{"compound": "Ti4Rh5Al(1 1 0) surface", "space_group": "P4/mmm", "system": "4.1 Å slab", "method": "PET-OMAD-S (machine-learned potential)", "surface energy per unit area [J/m²]": 1.94}
{"compound": "L10 VPt(1 0 1) surface", "system": "11.0 Å slab", "method": "HSE06", "workfunction [eV]": 5.00}
{"compound": "L12 TiIr3", "space_group": "Pm-3m", "system": "(111) surface, 8.9 Å film", "method": "r²SCAN", "workfunction [eV]": 5.03}
{"compound": "HfTi4MoN6(1 1 0) surface", "space_group": "C2/m", "system": "8.6 Å slab", "method": "r²SCAN", "N(E) within ~0.2 eV of E_F [states/eV per atom]": 0.443}
{"compound": "ordered BaMg0.5Zn1.5Si2", "space_group": "P-4m2", "system": "Li-on-Zn substitution (4-fold site), 1 of 12 replaced", "method": "SG4", "N(E) within ~0.4 eV of E_F [states/eV per atom]": 0.282}
{"compound": "CaNiRuGe2", "space_group": "I-4m2", "system": "neutral interstitial N, simulation box of 25 atoms", "method": "rVV10", "N(E) within ~0.4 eV of E_F [states/eV per atom]": 0.442}
{"compound": "Fe11Si5", "space_group": "Pm-3m", "system": "Mn-on-Fe substitution (next to 3 Fe and 5 Si), 1 of 22 replaced", "method": "r²SCAN", "N(E) within ~0.4 eV of E_F [states/eV per atom]": 0.678, "spin polarization near the Fermi level [%]": -5.97, "total spin moment m_s of the cell [μB]": 32.46, "maximum local spin moment [μB]": 2.777}
{"compound": "LaRhPdP2", "space_group": "P4/nmm", "method": "PET-OMAD-S (machine-learned potential)", "arithmetic mean of the Voigt and Reuss shear moduli [GPa]": 52.05, "Hill-averaged Young's modulus [GPa]": 139.1, "elastic stiffness c11 [GPa]": 201.0, "elastic stiffness c12 [GPa]": 115.7, "elastic stiffness c13 [GPa]": 101.7, "elastic stiffness c33 [GPa]": 238.2}
{"compound": "CaIrGaAl(0 0 1) surface", "space_group": "C2/m", "system": "21.3 Å slab", "method": "r²SCAN", "average nearest-neighbor distance [angstrom]": 2.596, "slab thickness d between the centres of the outermost atoms [angstrom]": 20.45, "smallest interatomic separation [angstrom]": 2.442}
{"compound": "Ti8Al", "space_group": "I4/mmm", "method": "r²SCAN", "N(E) within ~0.2 eV of E_F [states/eV per atom]": 1.105}
{"compound": "Y2Pt", "space_group": "Pnma", "method": "r2SCAN+D3(BJ)-ATM", "remark": "doubtful: it includes the strain energy of another functional's geometry", "enthalpy of formation [eV per atom]": -1.02}
{"compound": "L10 AuCu", "space_group": "P4/mmm", "method": "r2SCAN+SOC", "remark": "doubtful", "average Fermi velocity [10⁵ m/s]": 9.433}